Calculated properties

crystal, space group, system, method, result
alpha-Sr2VO4, I4/mmm, "substitutional Mo impurity at the vanadium site (Mo_V), 1/5 substitution", PBEsol+DMFT, max. long-lived d moment (PM state) 1.196 μB; largest instantaneous d-shell magnetic moment 1.789 μB
In7P2Sb5, Cm, "neutral In-on-Sb antisite (site 4 of 5), 42-atom cell, from the pure elements", r2SCAN+D3(BJ), formation energy 1.53 eV
monoclinic Hf4Zr2CN5 (010), C2/m, film thickness 14.5 Å, DFT-HSE06, vacuum work function 2.85 eV
Li4Sr2AsPH2, Amm2, -, WC, Debye temperature from elastic wave velocities 409.2 K